DFT results

- La₄PdCuZn₂ (P6̄m2): HSE06+D3(BJ) (remark: doubtful: it relaxed to a cell whose proportions differ from the given one's by over 8%) density of states within about 0.2 eV of the Fermi level 0.872 states/eV per atom
- MoSn₂SSe₅ (P3m1): SCAN density of states within about 0.2 eV of the Fermi level 0.242 states/eV per atom
- Ga₃Cd₂ (R3̄m): PBEsol (remark: doubtful) density of states within about 0.2 eV of the Fermi level 0.353 states/eV per atom
- Hf2Co2Cu (P4/mbm), on the lattice of Hf2Co2Au: PBEsol density of states within about 0.2 eV of the Fermi level 0.963 states/eV per atom, shear modulus (Hill average) 44.51 GPa, Young's modulus (Hill average) 120.6 GPa, elastic constant C11 174.3 GPa, elastic constant C12 105.5 GPa, elastic constant C13 126.5 GPa
- CrIrTe (Cmcm), under 4 GPa pressure: LDA (VWN) density of states within about 0.2 eV of the Fermi level 0.452 states/eV per atom
- Hf₄Co₂Cu (R3̄m), +2.4% strain along the [0001] axis, no transverse cell relaxation: optB88-vdW density of states within about 0.2 eV of the Fermi level 1.012 states/eV per atom
- Zr₅C₄ (R3̄m): r²SCAN density of states within about 0.2 eV of the Fermi level 0.400 states/eV per atom
- LuAlC (Cmcm), lattice parameters set to YAlC values: HSE06 density of states within about 0.2 eV of the Fermi level 0.084 states/eV per atom
- Cr₇Pb (I4/mmm): AM05 (remark: doubtful) density of states within about 0.2 eV of the Fermi level 0.511 states/eV per atom, spin polarisation near the Fermi level -48.92 %, largest spin moment on one atom 1.782 μB
- CoCu₂Al₄ (C2/m): PBEsol density of states within about 0.2 eV of the Fermi level 0.505 states/eV per atom
- CoNi2Si4 (R-3m): LDA density of states within about 0.2 eV of the Fermi level 0.380 states/eV per atom
- IrPdGe2Si2 (R-3m): optB88-vdW density of states within about 0.2 eV of the Fermi level 0.260 states/eV per atom
- Au3Mg (I4/mmm), +2% uniaxial strain along [001]: PBEsol density of states within about 0.2 eV of the Fermi level 0.305 states/eV per atom, mean Fermi velocity 10.94 10⁵ m/s, energy relative to the unstrained cell 1.274 meV/atom, uniaxial stress, positive in tension 1.280 GPa
- HfNbPtS₆ (P3m1), (0001)-plane biaxial strain: -4.5%: r2SCAN+rVV10 density of states within about 0.2 eV of the Fermi level 0.244 states/eV per atom
- Sc5Ag4Cd (P4/mmm): HSEsol density of states within about 0.2 eV of the Fermi level 0.570 states/eV per atom
- YFeGa (P4/nmm): PBEsol density of states within about 0.2 eV of the Fermi level 0.806 states/eV per atom
- ZrNiSn (zirconium nickel stannide) (Cmcm): rev-vdW-DF2 density of states within about 0.2 eV of the Fermi level 0.791 states/eV per atom
- ordered ZnS₀.₅Se₀.₅ (Pmmn): PBEsol (remark: doubtful) density of states within about 0.2 eV of the Fermi level 0.235 states/eV per atom
- WPd₂NiGe₂ (P4̄m2): rMS-RPBEl density of states within about 0.2 eV of the Fermi level 1.006 states/eV per atom
- Tl₃Bi (P6₃/mmc): mBEEF density of states within about 0.2 eV of the Fermi level 0.404 states/eV per atom
- TiSi (Cmmm), +1.5% uniaxial strain along [001], other dimensions held: r²SCAN density of states within about 0.2 eV of the Fermi level 0.515 states/eV per atom, mean Fermi velocity 4.580 10⁵ m/s, energy relative to the unstrained cell 2.701 meV/atom, uniaxial stress, positive in tension 3.935 GPa
- Ti₅Co (P4/mmm): r²SCAN density of states within about 0.2 eV of the Fermi level 1.064 states/eV per atom, spin polarisation near the Fermi level -0.48 %, largest spin moment on one atom 1.084 μB
- W₃Pt (Pm3̄n), (001)-plane biaxial strain: +2%: vdW-DF-cx density of states within about 0.2 eV of the Fermi level 0.945 states/eV per atom
- Mg₃NiAu₂ (P4/mmm): MN15-L density of states within about 0.2 eV of the Fermi level 0.338 states/eV per atom
- Mn₅CuGa₄ (P4/mmm): GAM density of states within about 0.2 eV of the Fermi level 0.751 states/eV per atom, spin polarisation near the Fermi level -41.17 %, largest spin moment on one atom 3.374 μB
- Zr₄PbC₂Se (P6̄m2), lattice parameters set to Zr₄SnC₂Se values: HSE06 density of states within about 0.2 eV of the Fermi level 0.315 states/eV per atom
- LaTa₂Ge₂ (I4/mmm): LDA density of states within about 0.2 eV of the Fermi level 0.343 states/eV per atom
- NbRh2Cu3Al2 (P3m1): PBEsol density of states within about 0.2 eV of the Fermi level 0.506 states/eV per atom
- ordered Hf₀.₅Ti₀.₅NiSi (Amm2), (001)-plane biaxial strain: -1.5%: r²SCAN density of states within about 0.2 eV of the Fermi level 0.484 states/eV per atom, energy relative to the unstrained cell 4.750 meV/atom, mean in-plane stress, positive in tension -3.614 GPa
- AlCo₃ (Pm3̄m): r²SCAN density of states within about 0.2 eV of the Fermi level 0.560 states/eV per atom, mean Fermi velocity 3.205 10⁵ m/s, spin polarisation near the Fermi level -36.86 %, largest spin moment on one atom 1.589 μB
- Ba₄MgIn₃ (R3̄m): HSE06 density of states within about 0.2 eV of the Fermi level 0.662 states/eV per atom
- NbCo2Ir (Fm-3m): LAK density of states within about 0.2 eV of the Fermi level 0.889 states/eV per atom, mean Fermi velocity 3.406 10⁵ m/s, spin polarisation near the Fermi level -22.07 %, largest spin moment on one atom 2.114 μB